{"compound": "Li₂CuNiO₄", "space_group": "C2/c", "method": "r²SCAN+U", "distance to the next valence band of its spin [eV]": 0.01}
{"compound": "NaMnS₂", "space_group": "Pmn2₁", "method": "r²SCAN", "distance to the next valence band of its spin [eV]": 0.47}
{"compound": "Ag₂OF₃", "space_group": "P-1", "method": "r²SCAN+rVV10", "distance to the next valence band of its spin [eV]": 0.13}
{"compound": "CsKReF₆", "space_group": "P-31c", "method": "r²SCAN", "distance to the next valence band of its spin [eV]": 0.00}
{"compound": "Mg4MnTe4S", "space_group": "I-4", "method": "r²SCAN+rVV10", "distance to the next valence band of its spin [eV]": 0.00}
{"compound": "Sr₄MgV₃O₁₂", "space_group": "I4/mmm", "method": "r²SCAN+U", "distance to the next valence band of its spin [eV]": 0.83}
{"compound": "LaPuNIBr₂", "space_group": "C2/m", "method": "r²SCAN+rVV10", "distance to the next valence band of its spin [eV]": 0.00}
{"compound": "NaYbCl₄", "space_group": "P2/c", "method": "r²SCAN+rVV10", "distance to the next valence band of its spin [eV]": 0.00}
{"compound": "Pb2Mn2O5", "space_group": "Pnma", "method": "r²SCAN+U", "distance to the next valence band of its spin [eV]": 0.02}
{"compound": "Mg2MnSe3", "space_group": "Imm2", "method": "r²SCAN+rVV10", "distance to the next valence band of its spin [eV]": 0.04}
{"compound": "NaCaPuBr₆", "space_group": "P-31c", "method": "r²SCAN+rVV10", "distance to the next valence band of its spin [eV]": 0.00, "distance to the valence top of the other spin [eV]": 1.60}
{"compound": "Cs₂GdTmS₄", "space_group": "P-3m1", "method": "r²SCAN+rVV10", "distance to the next valence band of its spin [eV]": 0.00}